DFT results

C diffusion along the Σ13 (431)[-111] symmetric tilt grain boundary in bcc Mo by r2SCAN (remark: this method missed its lab check) -> activation energy for diffusion along [$\bar{1}$11] (including any defect formation energy) 0.63 eV, activation energy for diffusion along [2$\bar{5}$7] (including any defect formation energy) 1.71 eV, minimum activation energy over directions, referenced to bulk diffusion -0.69 eV, activation enthalpy of s·δ·D$_{gb}$ relative to volume diffusion, lowest-energy direction -2.46 eV
Mg diffusion along the Σ13 (320)[001] symmetric tilt grain boundary in fcc Cu by PBEsol (remark: the same calculation in r2SCAN missed its lab check) -> activation energy for diffusion along [001] (including any defect formation energy) 1.47 eV, activation energy for diffusion along [2$\bar{3}$0] (including any defect formation energy) 1.82 eV, minimum activation energy over directions, referenced to bulk diffusion -0.40 eV, activation enthalpy of s·δ·D$_{gb}$ relative to volume diffusion, lowest-energy direction -1.15 eV
N transport along the (10$\bar{1}$1)/[1$\bar{2}$10] symmetric tilt grain boundary in hexagonal close-packed Ti by r2SCAN (remark: this method missed its lab check) -> activation energy for diffusion along [1$\bar{2}$10] (including any defect formation energy) 2.17 eV, activation energy for diffusion along [10$\bar{1}$$\bar{2}$] (including any defect formation energy) 2.49 eV, minimum activation energy over directions, referenced to bulk diffusion -0.34 eV, activation enthalpy of s·δ·D$_{gb}$ relative to volume diffusion, lowest-energy direction -0.40 eV
Cu diffusion along the coincidence interface of Ru(0001) with bcc Ta(110), 6:5 coincidence cell, rotation angle 19.5°, Ta strained by 0.2% and -1.8% by PBEsol (remark: the same calculation in r2SCAN missed its lab check; an idealized interface; metastable, as the host can rebuild around the defect) -> activation energy for diffusion along [2$\bar{1}$$\bar{1}$0] (including any defect formation energy) 3.67 eV, activation energy for diffusion along [01$\bar{1}$0] (including any defect formation energy) 3.82 eV
Hf diffusion along the Σ11 [1$\bar{1}$0] symmetric tilt boundary with a (113) boundary plane in fcc Rh by r2SCAN (remark: this method missed its lab check) -> activation energy for diffusion along [1$\bar{1}$0] (including any defect formation energy) 2.43 eV, activation energy for diffusion along [33$\bar{2}$] (including any defect formation energy) 3.25 eV, minimum activation energy over directions, referenced to bulk diffusion -1.11 eV, activation enthalpy of s·δ·D$_{gb}$ relative to volume diffusion, lowest-energy direction -1.33 eV
H diffusion along the coincidence interface of Mo(001) with TiN(001), 8:9 lattice match, 45° rotation, strains of -0.7% and -0.7% in TiN by r2SCAN (remark: this method missed its lab check; an idealized interface) -> activation energy for diffusion along [010] (including any defect formation energy) 0.50 eV, activation energy for diffusion along [$\bar{1}$00] (including any defect formation energy) 0.50 eV, minimum activation energy over directions, referenced to bulk diffusion 0.33 eV, activation enthalpy of s·δ·D$_{gb}$ relative to volume diffusion, lowest-energy direction -0.41 eV
H diffusion along the Cu(111)/O-terminated α-quartz SiO$_2$(0001) coincidence interface, 4:1 lattice match, 0° rotation, strains of 2.8% and 2.8% in SiO$_2$ by r2SCAN (remark: this method missed its lab check; an idealized interface) -> activation energy for diffusion along [$\bar{1}$01] (including any defect formation energy) 1.28 eV, activation energy for diffusion along [1$\bar{2}$1] (including any defect formation energy) 1.31 eV, minimum activation energy over directions, referenced to bulk diffusion 0.92 eV, activation enthalpy of s·δ·D$_{gb}$ relative to volume diffusion, lowest-energy direction -0.15 eV
Ti atom migration along the coincidence-matched Rh(111)/TiN(111) heterointerface with N-terminated TiN, 16:13 lattice match, 13.9° rotation, strains of -0.4% and -0.4% in TiN by RPBE (remark: the same calculation in r2SCAN missed its lab check; an idealized interface) -> activation energy for diffusion along [$\bar{1}$01] (including any defect formation energy) 2.11 eV, activation energy for diffusion along [1$\bar{2}$1] (including any defect formation energy) 2.11 eV, minimum activation energy over directions, referenced to bulk diffusion -1.35 eV, activation enthalpy of s·δ·D$_{gb}$ relative to volume diffusion, lowest-energy direction -2.55 eV
B diffusion along the (20-21)[1-210] symmetric tilt grain boundary in hcp Ru by r2SCAN (remark: this method missed its lab check) -> activation energy for diffusion along [1$\bar{2}$10] (including any defect formation energy) 0.98 eV, activation energy for diffusion along [10$\bar{1}$$\bar{4}$] (including any defect formation energy) 3.32 eV, minimum activation energy over directions, referenced to bulk diffusion -0.78 eV, activation enthalpy of s·δ·D$_{gb}$ relative to volume diffusion, lowest-energy direction -2.34 eV
Th diffusion along the coincidence interface of Ir(111) with TiN(001), matched at 16:11 surface cells, rotated by 4.3°, TiN strained by 3.6% and 0.3% by RPBE (remark: the same calculation in r2SCAN missed its lab check; an idealized interface) -> activation energy for diffusion along [$\bar{1}$01] (including any defect formation energy) 3.11 eV, activation energy for diffusion along [1$\bar{2}$1] (including any defect formation energy) 3.11 eV, minimum activation energy over directions, referenced to bulk diffusion 0.24 eV, activation enthalpy of s·δ·D$_{gb}$ relative to volume diffusion, lowest-energy direction -1.55 eV
In atom migration along the coincidence-matched Cu(111)/TiN(111) heterointerface with N-terminated TiN, 4:3 lattice match, 30° rotation, strains of -2.4% and -2.4% in TiN by RPBE (remark: the same calculation in r2SCAN missed its lab check; an idealized interface) -> activation energy for diffusion along [$\bar{1}$01] (including any defect formation energy) 0.65 eV, activation energy for diffusion along [1$\bar{2}$1] (including any defect formation energy) 0.65 eV, minimum activation energy over directions, referenced to bulk diffusion -0.82 eV, activation enthalpy of s·δ·D$_{gb}$ relative to volume diffusion, lowest-energy direction -0.98 eV
H diffusion along the Ir(111)/N-terminated WC-type TaN(0001) coincidence interface, 16:13 lattice match, 13.9° rotation, strains of 2.7% and 2.7% in TaN by r2SCAN (remark: this method missed its lab check; an idealized interface) -> activation energy for diffusion along [$\bar{1}$01] (including any defect formation energy) 1.12 eV, activation energy for diffusion along [1$\bar{2}$1] (including any defect formation energy) 1.12 eV, minimum activation energy over directions, referenced to bulk diffusion 0.82 eV, activation enthalpy of s·δ·D$_{gb}$ relative to volume diffusion, lowest-energy direction -0.66 eV
S diffusion along the coincidence interface of Cu(111) with Al-terminated wurtzite AlN(0001), 13:9 lattice match, 13.9° rotation, strains of -2.2% and -2.2% in AlN by RPBE (remark: the same calculation in r2SCAN missed its lab check; an idealized interface) -> activation energy for diffusion along [$\bar{1}$01] (including any defect formation energy) 1.57 eV, activation energy for diffusion along [1$\bar{2}$1] (including any defect formation energy) 1.57 eV, minimum activation energy over directions, referenced to bulk diffusion 0.29 eV, activation enthalpy of s·δ·D$_{gb}$ relative to volume diffusion, lowest-energy direction -0.93 eV
N lattice diffusion in face-centred cubic Ag by PBEsol (remark: the same calculation in r2SCAN missed its lab check) -> sum of migration energy and any defect formation energy 0.66 eV
diffusion of O in bulk bcc Nb by PBEsol (remark: the same calculation in r2SCAN missed its lab check) -> sum of migration energy and any defect formation energy 1.08 eV
Mg grain-boundary diffusion in fcc Ir along the Σ5 (210)[001] symmetric tilt boundary by RPBE (remark: the same calculation in r2SCAN missed its lab check) -> activation energy for diffusion along [001] (including any defect formation energy) 2.81 eV, activation energy for diffusion along [1$\bar{2}$0] (including any defect formation energy) 3.07 eV, minimum activation energy over directions, referenced to bulk diffusion -1.16 eV, activation enthalpy of s·δ·D$_{gb}$ relative to volume diffusion, lowest-energy direction -1.75 eV
Cl diffusion along the coincidence interface of Rh(111) with N-terminated WC-type TaN(0001), matched at 16:13 surface cells, rotated by 13.9°, TaN strained by 1.5% and 1.5% by r2SCAN (remark: this method missed its lab check; an idealized interface) -> activation energy for diffusion along [$\bar{1}$01] (including any defect formation energy) 2.00 eV, activation energy for diffusion along [1$\bar{2}$1] (including any defect formation energy) 2.00 eV, minimum activation energy over directions, referenced to bulk diffusion -0.73 eV, activation enthalpy of s·δ·D$_{gb}$ relative to volume diffusion, lowest-energy direction -2.46 eV
H diffusion along the coincidence interface of Ru(0001) with O-terminated α-quartz SiO2(0001), 13:4 lattice match, 13.9° rotation, strains of -0.9% and -0.9% in SiO$_2$ by PBEsol (remark: the same calculation in r2SCAN missed its lab check; an idealized interface; metastable, as the host can rebuild around the defect; some host atoms leave their sites in the lowest form) -> activation energy for diffusion along [2$\bar{1}$$\bar{1}$0] (including any defect formation energy) 1.47 eV, activation energy for diffusion along [01$\bar{1}$0] (including any defect formation energy) 1.47 eV, minimum activation energy over directions, referenced to bulk diffusion 0.88 eV, activation enthalpy of s·δ·D$_{gb}$ relative to volume diffusion, lowest-energy direction -0.34 eV
Th diffusion along the coincidence interface of Ir(111) with Si-terminated 3C-SiC(111), 4:3 lattice match, 30° rotation, strains of 1.9% and 1.9% in SiC by r2SCAN (remark: this method missed its lab check; an idealized interface) -> activation energy for diffusion along [$\bar{1}$01] (including any defect formation energy) 3.62 eV, activation energy for diffusion along [1$\bar{2}$1] (including any defect formation energy) 3.62 eV, minimum activation energy over directions, referenced to bulk diffusion 0.62 eV, activation enthalpy of s·δ·D$_{gb}$ relative to volume diffusion, lowest-energy direction -1.13 eV
Al diffusion along the Cu(111)/Ta-terminated WC-type TaN(0001) coincidence interface, 4:3 lattice match, 30° rotation, strains of -0.6% and -0.6% in TaN by RPBE (remark: the same calculation in r2SCAN missed its lab check; an idealized interface) -> activation energy for diffusion along [$\bar{1}$01] (including any defect formation energy) 1.01 eV, activation energy for diffusion along [1$\bar{2}$1] (including any defect formation energy) 1.01 eV, minimum activation energy over directions, referenced to bulk diffusion -0.63 eV, activation enthalpy of s·δ·D$_{gb}$ relative to volume diffusion, lowest-energy direction -0.82 eV
P diffusion along the coincidence interface of Rh(111) with Si-terminated 3C-SiC(111), 4:3 lattice match, 30° rotation, strains of 0.7% and 0.7% in SiC by PBEsol (remark: the same calculation in r2SCAN missed its lab check; an idealized interface) -> activation energy for diffusion along [$\bar{1}$01] (including any defect formation energy) 1.84 eV, activation energy for diffusion along [1$\bar{2}$1] (including any defect formation energy) 1.84 eV, minimum activation energy over directions, referenced to bulk diffusion -0.67 eV, activation enthalpy of s·δ·D$_{gb}$ relative to volume diffusion, lowest-energy direction -1.07 eV
N diffusion along the Σ9 (114)[1$\bar{1}$0] symmetric tilt grain boundary in bcc W by PBEsol (remark: the same calculation in r2SCAN missed its lab check) -> activation energy for diffusion along [1$\bar{1}$0] (including any defect formation energy) 1.01 eV, activation energy for diffusion along [22$\bar{1}$] (including any defect formation energy) 2.99 eV, minimum activation energy over directions, referenced to bulk diffusion 0.25 eV, activation enthalpy of s·δ·D$_{gb}$ relative to volume diffusion, lowest-energy direction -2.28 eV
Ge diffusion along the Ir(111)/O-terminated α-quartz SiO$_2$(0001) coincidence interface, 13:4 lattice match, 13.9° rotation, strains of -0.4% and -0.4% in SiO$_2$ by RPBE (remark: the same calculation in r2SCAN missed its lab check; an idealized interface; metastable, as the host can rebuild around the defect) -> activation energy for diffusion along [$\bar{1}$01] (including any defect formation energy) 1.60 eV, activation energy for diffusion along [1$\bar{2}$1] (including any defect formation energy) 1.60 eV, minimum activation energy over directions, referenced to bulk diffusion -1.71 eV, activation enthalpy of s·δ·D$_{gb}$ relative to volume diffusion, lowest-energy direction -3.41 eV
O diffusion along the coincidence-site-lattice interface between Mo(110) and Ru(0001), 15:16 coincidence cell, rotation angle 24.7°, Ru strained by 3% and 0.9% by PBEsol (remark: the same calculation in r2SCAN missed its lab check; an idealized interface) -> activation energy for diffusion along [$\bar{1}$11] (including any defect formation energy) 0.87 eV, activation energy for diffusion along [1$\bar{1}$2] (including any defect formation energy) 0.87 eV